First-principles data

AlN, substitutional Be impurity at the Al site complexed with a substitutional B impurity at the Al site, charge 0, spin 1/2, about C1 symmetry, nucleus: Al with 4 N at 1.88 to 1.93 Å, 4.3 Å from the atom with the most spin
functional: DD-PBE0 on HSE06 geometries
remark: the isotropic part lacks core polarization
²⁷Al isotropic hyperfine coupling constant: 12.1 MHz
²⁷Al anisotropic hyperfine constant b (A∥ = a + 2b): 2.74 MHz

α-Al2O3 (R-3c), C on O's site next to Cl on O's site, charge 0, spin 1/2, about C1 symmetry, nucleus: Al with 5 O at 1.89 to 2.06 Å and 1 C at 1.91 Å, 1.91 Å from the atom with the most spin
functional: DD-PBE0 on HSE06 geometries
remark: the isotropic part lacks core polarization
²⁷Al isotropic hyperfine coupling constant: -17.5 MHz
²⁷Al anisotropic hyperfine constant b (A∥ = a + 2b): 2.77 MHz